First-principles data

We ran r²SCAN + SOC on Tl2CaCl3F (No. 71) and found that its valence spin splitting is 0.00 meV, its valence spin splitting coefficient α is 0.00 eV Å, its conduction spin splitting is 0.00 meV and its conduction spin splitting coefficient α is 0.00 eV Å.
When P (Amm2) is calculated with r²SCAN + SOC, the valence spin splitting is 0.00 meV and the conduction spin splitting is 0.00 meV.
When Cs2PbBr3F (No. 71) is calculated with r²SCAN + SOC, the valence spin splitting is 0.00 meV, the valence spin splitting coefficient α is 0.00 eV Å, the conduction spin splitting is 0.00 meV and the conduction spin splitting coefficient α is 0.00 eV Å.
When La2Ag2O2TeS (No. 99) is calculated with r²SCAN + SOC, the valence spin splitting is 0.00 meV, the valence spin splitting coefficient α is 0.09 eV Å, the conduction spin splitting is 0.00 meV and the conduction spin splitting coefficient α is 0.09 eV Å.